## La2ZnZrO6 (R-3)
r²SCAN results
Zr 4d orbital occupancy per atom: 1.8
barycentre of the filled part of the Zr 4d band referenced to the valence band edge E_v: -3.07 eV
O 2p orbital occupancy per atom: 4.9
barycentre of the filled part of the O 2p band referenced to the valence band edge E_v: -2.11 eV

## Mg3AsN (R-3c)
r²SCAN results
calculated dE_g^dir/d ln V: 0.08 eV
B: 93.4 GPa

## K2NbO3F (I4mm)
r2SCAN + SOC results
electronic band gap at the r2SCAN+SOC level: 2.14 eV

## PbPtO4 (C2/m)
r2SCAN+rVV10 results
E above hull: 100 meV per atom
cohesive energy: 4.24 eV atom⁻¹
ρ: 10.4 g/cm³
energy of formation including the spin-orbit interaction: -0.780 eV atom⁻¹

## ZrTa5C5 (C2/m)
r²SCAN results
Zr 4d projected DOS at the Fermi level (states/eV per Zr atom): 0.21
Ta 5d projected DOS at the Fermi level (states/eV per Ta atom): 0.45
C 2p projected DOS at the Fermi level (states/eV per C atom): 0.11

## Cs2NaMg2H7 (I4/mmm)
r2SCAN+rVV10 results
calculated minimum vertical gap between the valence and conduction bands: 3.52 eV

## CuGeAs2 (I-42d)
r²SCAN results
Cu–As nearest-neighbor distance: 2.35 angstrom
Ge–As nearest-neighbor distance: 2.45 angstrom

## K3Mo2O6F3 (P6_3/mmc)
r2SCAN + SOC results
spin splitting of the valence band: 0.00 meV
linear spin-splitting coefficient for holes: 0.00 eV Å
conduction-electron spin splitting: 0.00 meV
spin-splitting parameter α of the conduction band: 0.00 eV Å

## Sr5Sb3F (I4/mcm)
r2SCAN+rVV10 shifted to the HSE06 gap results
static index of refraction (electronic only): 2.95
ε_inf: 8.70
index of refraction at 589 nm: 3.55
long-wavelength birefringence: 0.136
birefringence (λ = 589 nm): 0.063
direct optical absorption onset E_onset at 1 μm⁻¹: 1.34 eV

## NiRhAs6 (C2/m)
r²SCAN results
Ni 3d projected DOS at the Fermi level (states/eV per Ni atom): 0.83
Rh 4d projected DOS at the Fermi level (states/eV per Rh atom): 0.39
As 4s projected DOS at the Fermi level (states/eV per As atom): 0.068
As 4p projected DOS at the Fermi level (states/eV per As atom): 0.22

## CrMnNi4Sn2 (R-3m)
r²SCAN results
Cr 3d orbital occupancy per atom: 5.1
Cr 3d-band center vs. E_F (occupied states): -1.87 eV
Mn 3d orbital occupancy per atom: 5.6
Mn 3d-band center vs. E_F (occupied states): -3.07 eV
Ni 3d orbital occupancy per atom: 9.0
Ni 3d-band center vs. E_F (occupied states): -2.07 eV

## Sc3RhIn3Ge2 (P-62m)
r²SCAN results
ρλ along the worst axis: 32.4 ×10⁻¹⁶ Ω m²

## NbO(PO4) (Pna2_1)
r²SCAN results
average electron effective mass: 1.10 m_e

## Cr2MnZnN (Amm2)
r²SCAN results
Bader partial charge averaged over Cr sites: 0.80 e
Bader partial charge averaged over Mn sites: 0.72 e
Bader partial charge averaged over Zn sites: -0.60 e
Bader partial charge averaged over N sites: -1.72 e

## CaAg2Ge (Cm)
r²SCAN results
optical reflectivity R at 450 nm: 52 %
optical reflectivity R at 550 nm: 54 %
optical reflectivity R at 633 nm: 52 %
optical reflectivity R at 650 nm: 51 %

## LiMnInBr4 (P2_1/m)
HSE results
calculated band gap E_g: 4.06 eV